First-principles data

With LAK on r²SCAN geometries, we obtain for an O atom (bonded to 1 In, 2 Ga and 1 Zn; 3.65 Å from the defect) at interstitial H (charge +1; as a hydroxyl; nearest metals Ga at 2.3 Å, Ga at 2.7 Å, Zn at 2.7 Å, In at 2.8 Å and Zn at 3.0 Å) in amorphous phase of InGaZnO4 (270 K/ps quench) (remark: such values missed their lab check; a learned potential made the glass) a ¹⁷O quadrupole coupling C_Q (eQV_zz/h) of 3.07 MHz.